DFT results

Task: estimate the r2SCAN result for a (110) thin film of Mg3RhCu2 (about 9 Å thick, with Ag for the outermost Mg).
Answer: work function φ 4.57 eV

Task: estimate the PBEsol result for the (001) surface of Ir2O2F3 (C2/c) (10.8 Å film).
Answer: work function φ 6.26 eV

Task: estimate the PBEsol result for a (010)-oriented surface of orthorhombic WHg2TlF6 (Immm, #71) (7.8 Å film).
Answer: work function φ 3.68 eV

Q: What does r2SCAN give for a (100)-oriented surface of orthorhombic Mn2CoAl2B2 (Cmmm, #65) (5.7 Å film) (remark: doubtful: the cells may differ in a second way, such as a distortion that only some of them made, so their differences needn't come from the stated change)?
A: The work function φ is 4.21 eV.

Task: estimate the LDA result for the (100) surface of Ni5Ga2Sb (I4/mmm) (9.3 Å film).
Answer: work function φ 4.86 eV

Q: What does PBEsol give for the (110) surface of MnO2 (I4/m) (6.9 Å film) (remark: not the ground state)?
A: The work function φ is 6.72 eV.
In experiments on MnO2 (β, P42/mnm), the work function is 5.38 eV (pyrolytic, n-type, high vacuum after heat treatment).

Q: What does AM05 give for a (0001)-oriented surface of hexagonal Ca3Mg4 (P6_3/m, #176) (8.2 Å film)?
A: The work function φ is 2.28 eV.

Task: estimate the vdW-DF-cx result for a (110)-oriented surface of tetragonal TiNb (P4/mmm, #123) (7.2 Å film).
Answer: work function φ 4.82 eV

Task: estimate the LDA result for the (101) surface of Si4C (I41/amd) (10.4 Å film).
Answer: work function φ 5.19 eV

Q: What does rev-vdW-DF2 give for a (101) film of PtIn2 (about 11 Å thick, with Ga for the outermost In)?
A: The work function φ is 4.54 eV.

Q: What does HSE06 give for a (110)-oriented surface of tetragonal Fe5Ir (P4/mmm, #123) (7.9 Å film)?
A: The work function φ is 4.86 eV.

Q: What does HSE06 give for a (110) thin film of Co2ZnSi (about 11 Å thick (on the ordered crystal's own axes), with Ni for the outermost Co) (remark: doubtful)?
A: The work function φ is 4.60 eV.

Task: estimate the PBEsol result for the (11-20) surface of Mn2AuN (R-3m) (4.3 Å film) (remark: doubtful).
Answer: work function φ 4.42 eV

Q: What does r2SCAN give for a (110)-oriented surface of cubic CaLaAuZn (F-43m, #216) (5.2 Å film)?
A: The work function φ is 2.87 eV.

Q: What does rev-vdW-DF2 give for a (110)-oriented surface of tetragonal ZrTiPdIn (P4mm, #99) (8.5 Å film)?
A: The work function φ is 4.19 eV.

Task: estimate the PBEsol result for a (100)-oriented surface of tetragonal Mg2Sn5 (P4/mbm, #127) (10.4 Å film).
Answer: work function φ 4.07 eV

Q: What does PBEsol give for a (100)-oriented surface of tetragonal Pt2AgGa2 (P4/mbm, #127) (11.1 Å film)?
A: The work function φ is 5.02 eV.

Task: estimate the HSE06 result for the (001) surface of Ta2NbW3Mo6 (Immm) (20.1 Å film).
Answer: work function φ 4.63 eV

Task: estimate the HSE06+D3(BJ) result for a nanosheet of monoclinic WMo3ReS10 (Cm, #8) (1 layer).
Answer: work function φ 4.24 eV

Task: estimate the optB88-vdW result for the (001) surface of Ru2GeSi (P21) (9.5 Å film).
Answer: work function φ 4.84 eV

Task: estimate the HSE06 result for a (110) thin film of W2IrRh (about 8 Å thick).
Answer: work function φ 4.76 eV

Task: estimate the MS-B86bl result for a (100)-oriented surface of tetragonal MgPtGa3 (I4mm, #107) (5.7 Å film).
Answer: work function φ 3.88 eV

Q: What does r2SCAN give for a (010)-oriented surface of orthorhombic Sc5HfZn6 (Cmmm, #65) (14.0 Å film)?
A: The work function φ is 3.88 eV.

Q: What does LAK give for a neutral vacancy on the Sn sublattice in a sheet of ZrTi2Sn2Se10 (30-atom cell) (remark: doubtful)?
A: The work function φ is 5.91 eV.

Task: estimate the r2SCAN+D3(BJ)-ATM result for the (11-20) surface of Hf4C2SbAs (P-6m2) (5.1 Å film).
Answer: work function φ 3.94 eV

Task: estimate the vdW-DF3-opt2 result for the (100) surface of Au8Al (C2/m) (17.6 Å film).
Answer: work function φ 5.17 eV

Q: What does r2SCAN give for the (001) surface of Fe3Pt2Pd (P2/m) (6.5 Å film)?
A: The work function φ is 4.87 eV.

Task: estimate the r2SCAN result for a (001)-oriented surface of orthorhombic CaPdAs2 (Cmcm, #63) (9.3 Å film).
Answer: work function φ 4.06 eV

Q: What does WC give for a (101)-oriented surface of tetragonal SrCa2Au3 (P4/mmm, #123) (3.4 Å film)?
A: The work function φ is 1.87 eV.

Q: What does r2SCAN give for a (100)-oriented surface of monoclinic Ba2Sr6Ca (C2/m, #12) (12.5 Å film)?
A: The work function φ is 2.46 eV.

Task: estimate the r2SCAN result for the (10-10) surface of Ti6BP2 (P-62m) (11.3 Å film).
Answer: work function φ 3.84 eV

Q: What does PBEsol give for a (100)-oriented surface of tetragonal V7Si (I4/mmm, #139) (8.4 Å film)?
A: The work function φ is 4.67 eV.